bare InP (110) surface, reaction PH2C(CH3)3(g) → PHC(CH3)3* + H* (dissociative adsorption; PHC(CH3)3 goes to the In atom and H to the P atom) at two top atoms that face each other across a trough (bare In and bare P), calculated in a cell of 1.47 square nanometers; r²SCAN+rVV10 (remark: its k-points omit Γ, so the gap may be too wide); pre-reaction HOMO level of the slab relative to E_vac -5.61 eV; position of the initial slab's lowest empty electronic state relative to E_vac -3.66 eV
a-GaZnO (Ga:Zn = 2:1), O atom (bonded to 1 Ga and 2 Zn; to 1 Ga and 3 Zn without the defect; 2.48 Å from the defect) at an O vacancy holding one H (charge -1; as H on metal; the missing O was bonded to 2 Ga and 1 Zn; nearest metals Ga at 1.7 Å, Zn at 2.0 Å, Ga at 2.5 Å, Zn at 3.0 Å and Ga at 3.1 Å); r²SCAN (remark: not checked against measurements; a learned potential made the glass; metals trap two of the electrons; without the cell's charged background, about 0.2 eV higher per unit of positive charge; with the core hole its sign may differ); initial-state O 1s core-level binding energy shift relative to the O average in the defect-free film -0.42 eV; O 1s binding energy shift in the initial-state approximation, relative to the same atom without the defect -0.48 eV
rutile (titanium(IV) oxide), ruthenium substitutional on titanium, charge +3, spin 1/2, about Cs symmetry, nucleus: Ru with 6 O at 1.74 to 2.13 Å, part of the defect and with the most spin; DD-PBE0 on HSE06 geometries; ∫(ρ↑ − ρ↓) dV over the atom's Voronoi cell 0.681 electrons
pristine cobalt (0001) substrate, S atom (bonded to H and C, and to 2 Co of the surface) of intact adsorbed BuSH, adsorption density 1.19 nm⁻²; r²SCAN ΔSCF on r²SCAN+rVV10 geometries (remark: its lab check passed, but had no case like this; at best metastable, as a reacted form is lower); binding energy of the S 2p3/2 photoemission line (zero at the Fermi level, calibrated using one measured line) 163.83 eV
N absorbed interstitially just under the Si-terminated (112) surface of WSi₂ (tetragonal), 4 N* per cell, areal density 4.8 nm⁻², weakest-binding one moved to its minimum-energy site in the first 2.15 Å under the surface, other N* staying adsorbed; RPBE on rescaled rev-vdW-DF2 geometries (remark: the same calculation in rev-vdW-DF2 missed its lab check on pure metals); relative energy vs. surface N 1.81 eV
gaseous Ta(NH2)4I; ωB97X-D3(BJ); total dipole moment 5.43 D
wurtzite BeO alloyed with Mg at 25% of the cation sites, σ = 0, Be₃₆Mg₁₂O₄₈ SQS (one configuration), lowest path found for P reversal of 48 f.u., no constraint on the path; GGA-PBEsol (remark: not checked against measurements); polarization reversal barrier 40.8 meV per formula unit
an extra Ge atom in phosphosilicate glass with one P to eight Si, Fermi level at mid-gap; HSE06 on r²SCAN geometries (remark: not checked against measurements; the glass is a bond-switching model; no lower charge was tried); stable charge state q 0.00 e
2H-aluminium nitride, complex formed by a hafnium substitutional on aluminum and a vacant aluminum site, charge 0, spin 1, about Cs symmetry, nucleus: N with 3 Al at 1.87 to 1.89 Å, with the most spin, mean of 2 alike; DD-PBE0 on HSE06 geometries; ¹⁴N isotropic hyperfine coupling constant 14.1 MHz; ¹⁴N anisotropic hyperfine constant b (A∥ = a + 2b) 18.9 MHz; ¹⁴N quadrupole coupling constant e²qQ/h 5.58 MHz; ∫(ρ↑ − ρ↓) dV over the atom's Voronoi cell 0.840 electrons
gaseous Ir(dmae)2, name: bis(2-dimethylaminoethoxo)iridium; binary-encounter-Bethe (BEB) theory on G0W0 levels//ωB97X-D3(BJ) (remark: not checked against measurements); electron-impact total ionization cross section (TICS) at 8 eV 1.09 Å²; electron-impact total ionization cross section (TICS) at 10 eV 2.91 Å²; electron-impact total ionization cross section (TICS) at 12 eV 5.23 Å²; electron-impact total ionization cross section (TICS) at 15 eV 9.62 Å²; electron-impact total ionization cross section (TICS) at 20 eV 18.4 Å²; electron-impact total ionization cross section (TICS) at 30 eV 30.8 Å²
polar orthorhombic (Pca21) Hf0.25Zr0.75O2 with Ga on 6.25% of the cation sites and compensating vacancies on 1.56% of the O sites, stress-free, one quasi-random Zr23Hf7Ga2O63 cell, single domain, axis 1 the long one and 3 along the polarization as counted from fluorite; GGA-PBEsol (remark: not checked against measurements); elastic stiffness constant C44 67 GPa; elastic stiffness constant C55 60 GPa; elastic stiffness constant C66 98 GPa
NH₂-terminated α-cristobalite SiO₂(101) (4.9 NH₂/nm²), band of the Si-N stretch of NH2 bonded to Hf and Si (one mode per cell) at the reacting site after the step N-H* + Hf(NEtMe)4 → N-Hf(NEtMe)3* + HNEtMe, cell covering 1.6 square nanometres; r²SCAN+rVV10 (remark: one of several forms of this termination; the product may have lower forms); average length of the stretching bonds 1.756 Å; Cartesian harmonic force constant k coupling the two atoms along their bond 16.0 eV/Å²
corundum-type gallium sesquioxide, chromium substitutional on gallium, charge-neutral, N↑ − N↓ = 3; r²SCAN; radial distance R of the 3 nearest O atoms from Cr 1.97 Å; Cr–O bond-stretching stiffness for each of the 3 O atoms closest to Cr 6.3 eV/Å²; Cr–O distance (4th to 6th nearest O atoms) 2.02 Å; k_stretch(Cr–O) for the 4th–6th nearest O 4.7 eV/Å²
a-InGaZnO (In:Ga:Zn = 2:3:1), O atom (neighbours Ga at 1.86 Å (which has 5 O), Ga at 1.87 Å (4 O), Ga at 1.93 Å (5 O)), sample 4, generated by quenching, no defect introduced; r²SCAN ΔSCF (remark: not checked against measurements; a learned potential made the glass); oxygen 1s core-level binding energy minus its mean value in the film without defects 0.89 eV
a-InGaZnO (In:Ga:Zn = 3:1:1), O atom (neighbours Ga at 1.88 Å (which has 5 O), Ga at 2.00 Å (5 O), In at 2.17 Å (6 O)), defect-free, melt-quenched sample 5, broadened by 1 eV, energy scale aligned to the experimental peak of ZnO; r²SCAN with half a core hole (remark: not checked against measurements; a learned potential made the glass); O K-edge σ_abs at peak 1 of 3 1.43 Mb; O K-edge XANES peak height (absolute cross section, 2nd of 3 peaks) 0.87 Mb; O K-edge XAS peak height (absolute cross section, 3rd of 3 peaks) 0.89 Mb
a 3-atom Ag cluster on bare CoSi2(111), ending in a Si-Co-Si trilayer, unreacted with the surface; RPBE (remark: the same calculation in r2SCAN+rVV10 missed its lab check); flat-lying to heaped or upright conversion energy 0.59 eV
zircon-type hafnium(IV) silicate, complex formed by an aluminum substitutional on silicon and an aluminum substitutional on silicon, charge -1, spin 1/2, about Cs symmetry, nucleus: O with 1 Al at 1.73 Å and 2 Hf at 2.04 to 2.18 Å, 2.75 Å from the atom with the most spin, mean of 2 alike; r²SCAN on HSE06 geometries (remark: this charge is never the stable one); ¹⁷O quadrupole coupling constant -0.69 MHz; ∫(ρ↑ − ρ↓) dV over the atom's Voronoi cell 0.069 electrons
reaction of GeCl₂(OCH₃)₂ with CH₃OH to form GeCl(OCH₃)₃ and HCl in the gas phase; transition-state theory with Eckart tunneling on PW6B95-D3(BJ)//ωB97X-D3(BJ) (remark: the same calculation in ωB97M-V missed its lab check on rates); log₁₀ of the second-order rate constant (cm³ molecule⁻¹ s⁻¹) in the infinite-pressure limit at 100 °C -23.2; log₁₀ of the second-order rate constant (cm³ molecule⁻¹ s⁻¹) in the infinite-pressure limit at 200 °C -21.4; log₁₀ of the second-order rate constant (cm³ molecule⁻¹ s⁻¹) in the infinite-pressure limit at 300 °C -20.2; log₁₀ of the second-order rate constant (cm³ molecule⁻¹ s⁻¹) in the infinite-pressure limit at 400 °C -19.3
fluorinated α-Al₂O₃(0001) with 10.2 F/nm², reaction AlCl* + 2 F* → Al vacancy + AlF2Cl(g) at a top Al atom (originally bonded to 3 F and 3 O), rebuilt surface structure, A_cell = 1.37 nm²; ωB97M-V//r²SCAN+rVV10 (remark: not checked against measurements; the surface has many rebuilt forms, and lower ones may exist); etch product desorption energy 4.86 eV
carbon (space group Fd-3m), complex formed by aluminum at a substitutional site and oxygen at a substitutional site, charge -1, Cs symmetry, atom: the defect's O, with 2 C and 1 Al as neighbours; RPBE at r²SCAN's lattice; Einstein frequency along the stiffest axis (all other atoms fixed) 943 cm-1
the aqueous oxidation of the Ge-H bond of Ge(SiH3)2(OH)-H (a cluster model of SiGe) by HO2⁻, 3 further explicit waters, etchant at 1 mol/L, one-step oxidation; PBE0-D3(BJ)/SMD//B3LYP-D4 (remark: this method missed its lab check; ωB97M-V's barriers for Ge and SiGe are far above those from measured etch rates); Gibbs free energy barrier at 25 °C (largest rise from the reactants or any preceding minimum) 96.8 kJ mol⁻¹; log10 of the Eyring rate constant per bond (s⁻¹) at 25 °C and 1 M etchant -4.2
gallium(III) antimonide (space group F-43m), pure shear stress on the (111) plane in the [1-10] direction; GGA-PBEsol; τ_true(γ = 1.4%) 0.35 GPa; τ_true(γ = 3.5%) 0.90 GPa; τ_true(γ = 7%) 1.74 GPa; τ_true(γ = 10.5%) 2.49 GPa; τ_true(γ = 14%) 3.11 GPa; τ_true(γ = 17.5%) 3.51 GPa
Ti-doped InGaZnO₄ (R3m, 4% of Zn sites, 4.9×10²⁰ cm⁻³), periodically doped crystal, Ga and Zn segregated by layer, neutral dopants, cell held at the pristine r2SCAN size and shape, no spin-orbit interaction; LAK on r²SCAN geometries (remark: the same calculation in HSE06 missed its lab check); c-axis optical effective mass of the undoped host at the same electron density in the rigid-band approximation 0.426 mₑ; Drude effective mass transverse to the c axis of the dopant-free host with the same number of electrons in rigid bands 0.412 mₑ
N on O's site with added H near the interface of amorphous Al2O3 on β-Ga2O3(-201), β-Ga₂O₃, d = 3.3 Å from interface 1; HSE (remark: one site in one model; not checked against measurements); H binding energy at fixed charge state q = +2 (free-atom reference, positive = bound) 3.56 eV; H binding energy at fixed charge state q = 0 (free-atom reference, positive = bound) 4.52 eV; binding energy (positive if bound) relative to a free H atom (Fermi level at mid-gap of β-Ga2O3) 4.52 eV; binding energy (positive if bound) relative to a free H atom (Fermi level at the CBM of β-Ga2O3) 3.11 eV